Simulation summary

methylated a-SiO₂ representing SiOCH, with surface densities of 2.8 nm⁻² for Si-CH₃ and 1.4 nm⁻² for OH, reaction OH* + OctSH → C8H17S* + H2O (OctSH = 1-octanethiol), 2.90 nm² cell by rev-vdW-DF2//r2SCAN+rVV10 (remark: r2SCAN+rVV10 missed its lab check on barriers; one patch of a glass that a learned potential made; the slab may have a lower form) => activation barrier (from the adsorbed state) 1.52 eV, transition-state energy (relative to the separated reactants) 0.68 eV